| formula | system | theory | remark | result |
|---|---|---|---|---|
| clean GaN(10-10) | Cl atom (bonded to Ga of the surface) of reacted Si2Cl6 (split into Cl4Si2 (on Ga and N) and 2 × Cl (on Ga)), θ = 1.01 nm⁻² | HSE06 ΔSCF on r2SCAN+rVV10 geometries | not checked against measurements; other products may be lower | core-level Cl 2p3/2 binding-energy shift (relative to Cl bonded to Si in gaseous Si2Cl6) -3.77 eV |
| gaseous PF2Br | name: bromodifluorophosphine | G0W0@ωB97X-D3(BJ)//ωB97X-D3(BJ) | not checked against measurements | binding energy of occupied level 9 (counted from the highest, with levels of like energy grouped) 21.7 eV; binding energy of occupied level 10 (counted from the highest, with levels of like energy grouped) 25.5 eV; binding energy of occupied level 11 (counted from the highest, with levels of like energy grouped) 38.2 eV; binding energy of occupied level 12 (counted from the highest, with levels of like energy grouped) 39.1 eV |
| O vacancy near the interface of HfO2/SiO2 on Si(001) (model 2) | 1.1 Å into amorphous HfO2 from interface 3 (the second SiO2/HfO2 interface), site bonded to 2 Hf + 1 Si | TASK | one site in one model; one charge is only metastable; includes a wider rearrangement of the stack; not converged with the cell's size; a lower structure may be missing; the same calculation in HSE06 missed its lab check | transition level above valence band of Si (+2/+1) 1.96 eV |
| gaseous BMe2(OPh) | name: dimethyl(phenoxy)borane | ωB97X-D3(BJ) | - | Hirshfeld charge on the B atom 0.23 e; Hirshfeld charge on each methyl ligand -0.06 e; Hirshfeld charge on the phenoxo ligand -0.10 e |
| Re4 cluster adsorbed on clean MgO(100) | lowest in energy among the heaped or upright isomers | r2SCAN+rVV10 | - | shortest Re-Re distance within the cluster 2.27 Å; shortest distance to a surface O atom 2.04 Å; net Bader charge on the cluster -0.37 e; net Hirshfeld spin moment on the cluster 1.7 μB; adhesion energy against the free cluster frozen in this shape (positive if bound) 3.48 eV |
| Ta-for-Si substitution at the CSL interface of tetragonal MoSi2(110) and TiN(111) (Ti-terminated) | 0.71 nm² of interface per solute atom, surface cell ratio 4:9, relative rotation 0.1°, residual TiN strain 0.9% / 0.6% | RPBE | the same calculation in r2SCAN missed its lab check; an idealized interface, with no sites tried inside the TiN; the conductor would break within itself first | Rice-Wang change in the work of separation per solute atom (negative if embrittling) (solute on the MoSi2 fracture surface) -0.92 eV |
| short-circuited TiC(111)/HfO2(001)/TiC(111) capacitor with a polar Pca2_1 film and Ti-terminated electrodes | 8 cation planes thick, rock-salt TiC strained to fit the film, abrupt single-domain model, polarization counted from cubic fluorite, at the interface that the polarization points away from | r2SCAN+rVV10 | not checked against measurements; the film became distorted at an interface | distance from the film's outermost cations to the electrode's first plane 2.82 Å; buckling of the electrode's first plane 0.15 Å; Bader charge of the nearer half of the electrode 6.30 e/nm²; mean Bader charge of the film's outermost O -1.38 e; greatest height of the film's O beyond its outermost cations 1.65 Å |
| H occupying a subsurface interstitial site under ferromagnetic Ni(111) | hydrogen overlayer of 10.5 atoms/nm² (5 per cell), most loosely bound atom at its most stable interstitial site within a depth of 2.15 Å, others left adsorbed | rev-vdW-DF2 | - | vibrational frequency of H in the fixed host (lowest of three modes) 747 cm⁻¹; vibrational frequency of H in the fixed host (middle of three modes) 823 cm⁻¹; vibrational frequency of H in the fixed host (highest of three modes) 869 cm⁻¹ |